Computed values

Calculations on the (1 0 1) face of ScTi$_{2}$Ru$_{3}$ (#123) (t$_{film}$ = 11.7 Å) with r2SCAN+SOC yield a surface energy per unit area of 2.69 J/m2.
Calculations on the (1 1 0) face of SrMgLaIn (#99) (t$_{film}$ = 5.6 Å) with HSE (remark: doubtful: it includes the strain energy of another functional's geometry) yield a surface energy per unit area of 0.68 J/m2.
With GGA-PBEsol, we obtain for the (1 0 0) face of HfTi$_{2}$N (#65) (t$_{film}$ = 6.8 Å) a surface energy per unit area of 2.15 J/m2.
With SevenNet-l3i5 (machine-learned potential), we obtain for the (0 0 1) face of Zr$_{5}$Te$_{4}$ (#87) (t$_{film}$ = 3.8 Å) a surface energy per unit area of 0.88 J/m2.
With r2SCAN+rVV10, we obtain for the (1 1 0) face of Fe$_{2}$Al (#141) (t$_{film}$ = 5.0 Å) (remark: doubtful: it includes the strain energy of another functional's geometry) a surface energy per unit area of 2.46 J/m2.
With PET-OMAD-S (machine-learned potential), we obtain for the (10$\bar{1}$0) face of CaCu$_{2}$Si (#166) (t$_{film}$ = 4.7 Å) a surface energy per unit area of 1.13 J/m2.
Calculations on the (100) surface of ScFeSi (I4/mmm) (7.7 Å film) with HISS (remark: doubtful: it includes the strain energy of another functional's geometry) yield a surface energy per unit area of 1.21 J/m2.
With GGA-PBEsol, we obtain for the (11$\bar{2}$0) face of magnesium carbodiimide (MgCN$_{2}$) (#194) (t$_{film}$ = 4.9 Å) a surface energy per unit area of 0.83 J/m2.
With HSE, we obtain for the (11$\bar{2}$0) face of Ni$_{7}$Cu$_{2}$ (#162) (t$_{film}$ = 6.4 Å) (remark: doubtful: it includes the strain energy of another functional's geometry) a surface energy per unit area of 1.41 J/m2.
With HSE, we obtain for the (010) surface of In3GaPSb3 (Cm) (4.4 Å film) (remark: doubtful: it includes the strain energy of another functional's geometry) a surface energy per unit area of 0.37 J/m2.
With GGA-PBEsol, we obtain for the (100) surface of SrTe2 (I4/mcm) (10.4 Å film) a surface energy per unit area of 0.48 J/m2.
Calculations on the (110) surface of Mg2Y3Au2AgIn (Amm2) (5.8 Å film) with optPBE-vdW (remark: doubtful: it includes the strain energy of another functional's geometry) yield a surface energy per unit area of 1.20 J/m2.
With LDA, we obtain for the (11$\bar{2}$0) face of VMo$_{2}$CrN$_{4}$ (#156) (t$_{film}$ = 6.9 Å) (remark: doubtful: it includes the strain energy of another functional's geometry) a surface energy per unit area of 3.15 J/m2.
With HSEsol, we obtain for the (1 0 0) face of LaCuCoP$_{2}$ (#119) (t$_{film}$ = 5.9 Å) (remark: doubtful: it includes the strain energy of another functional's geometry) a surface energy per unit area of 1.27 J/m2.
With r2SCAN+rVV10, we obtain for the (1 0 0) face of TiAuAl (#107) (t$_{film}$ = 8.8 Å) (remark: doubtful: it includes the strain energy of another functional's geometry) a surface energy per unit area of 2.04 J/m2.
Calculations on the (1 0 0) face of CoGa$_{2}$ (#139) (t$_{film}$ = 7.9 Å) with HSE (remark: doubtful: it includes the strain energy of another functional's geometry) yield a surface energy per unit area of 1.43 J/m2.
With r²SCAN, we obtain for the (1 0 0) face of CuIn$_{2}$AsS$_{2}$ (#119) (t$_{film}$ = 10.2 Å) a surface energy per unit area of 0.55 J/m2.
With WC, we obtain for the (11$\bar{2}$0) face of BaLaPd$_{2}$Sb$_{2}$ (#164) (t$_{film}$ = 6.8 Å) (remark: doubtful: it includes the strain energy of another functional's geometry) a surface energy per unit area of 1.00 J/m2.
Calculations on the (1 0 0) face of BeTl$_{2}$SiTe$_{4}$ (#121) (t$_{film}$ = 8.3 Å) with GGA-PBEsol yield a surface energy per unit area of 0.20 J/m2.
With PET-OMat-S (machine-learned potential), we obtain for the (10$\bar{1}$0) face of Zr$_{2}$PdAl$_{3}$ (#194) (t$_{film}$ = 9.2 Å) a surface energy per unit area of 1.52 J/m2.
With r²SCAN, we obtain for the (10-10) surface of Sc4RhPd2Ga (R-3m) (5.3 Å film) a surface energy per unit area of 1.52 J/m2.
With PET-OMat-S (machine-learned potential), we obtain for the (1 1 0) face of Co$_{2}$Pt$_{2}$NiAl (#99) (t$_{film}$ = 5.7 Å) a surface energy per unit area of 2.03 J/m2.
With r2SCAN+SOC, we obtain for the (010) surface of InGa3N2Sb2 (Cm) (7.6 Å film) (remark: doubtful: it includes the strain energy of another functional's geometry) a surface energy per unit area of 0.34 J/m2.
With PET-OMat-S (machine-learned potential), we obtain for the (0001) surface of MnNi3 (P63/mmc) (4.0 Å film) a surface energy per unit area of 1.94 J/m2.
Calculations on the (110) surface of MnPd4Cu4 (I4/mmm) (11.1 Å film) with LDA (remark: doubtful: it includes the strain energy of another functional's geometry) yield a surface energy per unit area of 1.93 J/m2.
With r²SCAN, we obtain for the (1 1 0) face of Sc$_{2}$AgGa (#123) (t$_{film}$ = 11.7 Å) a surface energy per unit area of 1.28 J/m2.
Calculations on the (11-20) surface of CrMo2CN2 (P-6m2) (8.5 Å film) with BLYP (remark: doubtful: it includes the strain energy of another functional's geometry) yield a surface energy per unit area of 2.03 J/m2.
Calculations on the (100) surface of V9Ir (C2/m) (6.0 Å film) with r²SCAN (remark: doubtful: it includes the strain energy of another functional's geometry) yield a surface energy per unit area of 3.28 J/m2.
Calculations on the (1 0 0) face of YAgSi (#62) (t$_{film}$ = 14.1 Å) with GGA-PBEsol yield a surface energy per unit area of 1.61 J/m2.
With r²SCAN, we obtain for the (11$\bar{2}$0) face of SrCoO$_{6}$At (#149) (t$_{film}$ = 5.2 Å) a surface energy per unit area of 0.73 J/m2.
Calculations on the (11$\bar{2}$0) face of Mg$_{2}$Zn$_{3}$Se$_{2}$Te$_{3}$ (#160) (t$_{film}$ = 6.4 Å) with LDA (remark: doubtful: it includes the strain energy of another functional's geometry) yield a surface energy per unit area of 0.50 J/m2.
Calculations on the (10-10) surface of V3Cr3Ge2 (R32) (7.5 Å film) with HSE (remark: doubtful: it includes the strain energy of another functional's geometry) yield a surface energy per unit area of 2.81 J/m2.